r²SCAN+U predicts that MgMo2O4 (space group Fd-3m) has a gain of a non-collinear order over the lowest collinear one of 0.0 meV per magnetic atom, a gain of a non-collinear order with the crystal held of 3.2 meV per magnetic atom, a gain of a non-coplanar order over the lowest flat or collinear one of 0.0 meV per magnetic atom, a gain of the lowest order found, collinear or not, over the try's own of 0.0 meV per magnetic atom, a net moment per magnetic atom with spins free to turn of 0.00 μB and a magnetisation with spins free to turn of 0.00 T.